Simulation summary

We ran r²SCAN on La1 N2 O1 Ta1 in P1, triclinic and found that its energy above hull is 0.0 meV/atom, its cohesive energy is 7.11 eV/atom, its density is 9.08 g/cm³ and its formation energy with spin-orbit coupling is -2.248 eV/atom.
We ran r2SCAN+U on Cd$_2$MnPaO$_6$ (cadmium manganese protactinium oxide) in P$\bar{1}$, triclinic and found that its hole mass (at 12° from the normal to the ac plane) is 0.68 m_e, its hole mass (at 11° from [10−1]) is 4.5 m_e and its hole mass (at 7° from [101]) is 9.0 m_e.
We ran r²SCAN on I1 K1 O6 Sr2 in P2$_1$/c, monoclinic and found that its distance to the next valence band is 0.00 eV.
We ran r²SCAN on Sr$_8$In$_2$Si (strontium indium silicide) in Immm, orthorhombic and found that its volume is 38.8 Å³/atom.
When Ba2SiAs3 in Cmce is calculated with r2SCAN+rVV10, the field gradient Vzz (Si) is -3.48 ×10²¹ V/m² and the field gradient's asymmetry (Si) is 0.91.
We ran r²SCAN on O6 Pd1 Sr2 Te1 in C2/m, monoclinic and found that its elastic constant (C11) is 159 GPa, its elastic constant (C12) is 64.9 GPa, its elastic constant (C13) is 60.5 GPa, its elastic constant (C22) is 234 GPa, its elastic constant (C23) is 126 GPa and its elastic constant (C33) is 262 GPa.
We ran r²SCAN on the Ir-Cu-Sn compound IrCuSn$_4$ in I4/mcm, tetragonal and found that its resistivity times mean free path along worst axis is 65.6 ×10⁻¹⁶ Ω m².
When Nb$_4$SnB$_3$ (niobium tin boride) in P6$_3$/mmc, hexagonal is calculated with r²SCAN, the field gradient Vzz (Sn) is -26.3 ×10²¹ V/m² and the field gradient's asymmetry (Sn) is 0.00.
We ran r2SCAN shifted to the HSE06 gap on B6 O13 Zn4 in I$\bar{4}$3m, cubic and found that its onset of direct absorption at 10 per μm is 6.22 eV, its direct absorption at 589 nm is 0.00 per μm and its efficiency of an ideal solar cell 0.5 μm thick by direct absorption is 0.0 %.
When Ba$_2$CoF$_6$ (barium cobalt fluoride) in C2/m, monoclinic is calculated with r2SCAN+U, the Curie Weiss temperature is -1.7 K.
When the Sc-Hf-Ru compound ScHfRu$_2$ in Fm$\bar{3}$m, cubic is calculated with r²SCAN, the energy of formation is -0.76 eV/atom.
We ran r²SCAN on Ta2RhB2 in P4/mbm and found that its unscreened plasma energy of free electrons is 3.43 eV, its least unscreened plasma energy over polarisations is 3.17 eV, its sunlight absorbed by an opaque piece is 47 %, its daylight through a 10 nm film is 21 %, its width of hyperbolic range is 0.00 eV and its mean interband ε2 from 800 to 2500 nm is 32.
We ran r2SCAN+rVV10 on Y4SiTe3 in Cmmm and found that its mean Bader basin volume (Y) is 16.9 Å³, its mean Bader basin volume (Si) is 35.9 Å³ and its mean Bader basin volume (Te) is 40.6 Å³.
We ran r²SCAN on Ta2RuRh in I4/mmm and found that its mean interband ε2 from 800 to 2500 nm is 14.
When Sr5Ag2O8 in I4/mmm is calculated with HSE06, the calculated least direct gap is 2.34 eV and the calculated band gap with spin-orbit coupling is 2.30 eV.
When In$_2$Te$_5$(I) in Cc, monoclinic is calculated with r2SCAN with spin–orbit coupling, the valence spin splitting is 27 meV, the valence spin splitting coefficient α is 0.64 eV Å and the conduction spin splitting is 82 meV.
We ran r²SCAN on RaCo2P2 in I4/mmm and found that its states at Fermi level with spin-orbit coupling is 0.47 per eV per atom.
When the Sc-Pd-In compound ScPd$_2$In$_7$ in I4/mmm, tetragonal is calculated with r²SCAN, the width of hyperbolic range is 0.00 eV and the mean interband ε2 from 800 to 2500 nm is 40.
We ran HSE06 on Cs$_3$KTh$_2$S$_6$ (cesium potassium thorium sulfide) in C2/m, monoclinic and found that its calculated band gap is 2.91 eV.
We ran r²SCAN on ScTiAu6 in Pmm2 and found that its net moment is 0.07 μB/atom.
When Tl5LaS4 in C2/m is calculated with r2SCAN+rVV10, the electron mass (along b) is 0.27 m_e, the electron mass (at 20° from the normal to the ab plane) is 0.28 m_e and the electron mass (at 20° from a) is 1.1 m_e.
We ran r²SCAN on HfTiNi2Cu2Al2 in P-4m2 and found that its volume is 13.5 Å³/atom.
We ran r²SCAN on the Zn-Ga-Al compound Zn$_5$Ga$_6$Al in C2/m, monoclinic and found that its calculated band gap is 0.00 eV.
We ran r2SCAN+rVV10 on CuC10N4H4S4Cl2 in P-1 and found that its electrons per atom (filled shells, Cu 3d) is 9.3, its band centre from the valence band top (filled shells, Cu 3d) is -3.21 eV, its electrons per atom (filled shells, C 2p) is 2.3, its band centre from the valence band top (filled shells, C 2p) is -6.24 eV, its electrons per atom (filled shells, N 2p) is 3.2 and its band centre from the valence band top (filled shells, N 2p) is -5.34 eV.
When the Mg-Ni-Sn compound Mg$_2$NiSn in P6$_3$/mmc, hexagonal is calculated with r²SCAN, the states at Fermi level with spin-orbit coupling is 0.28 per eV per atom.
We ran r²SCAN on the Hf-Fe-Co compound Hf$_2$Fe$_3$Co in R$\bar{3}$m, rhombohedral (remark: metallic, and in good metals electrons carry most of the heat) and found that its bulk over shear modulus is 1.84, its longitudinal sound speed is 4.98 km/s, its transverse sound speed is 2.80 km/s, its mean sound speed is 3.11 km/s, its Debye temperature is 381 K and its minimum lattice thermal conductivity is 1.0 W/(m K).
We ran r²SCAN on Ba2 O6 Rh1 Sb1 in Fm$\bar{3}$m, cubic and found that its colour CIELAB (L*) is 52, its colour CIELAB (a*) is -3, its colour CIELAB (b*) is -3 and its colour CIELAB (C*) is 4.
We ran r²SCAN on SrAlSi2 in Pnma and found that its volume is 21.9 Å³/atom.
We ran r²SCAN on Mg$_4$HfTa$_3$N$_8$ (magnesium hafnium tantalum nitride) in R$\bar{3}$m, rhombohedral and found that its nearest neighbours (Ta–N) is 2.16 Å, its nearest neighbours (Hf–N) is 2.19 Å and its nearest neighbours (Mg–N) is 2.20 Å.
When K2 Li2 S1 Se1 in P4mm, tetragonal is calculated with r²SCAN, the mean electron mass is 0.35 m_e.
We ran r2SCAN+rVV10 on C$_{13}$H$_{13}$N$_5$O$_6$ in P$\bar{1}$, triclinic and found that its electron mass (at 7° from [011]) is 4.3 m_e, its electron mass (at 18° from [101]) is 28 m_e and its electron mass (at 15° from [110]) is 32 m_e.
We ran r²SCAN on CoNi2Pd in P4/mmm and found that its energy of formation is 0.03 eV/atom.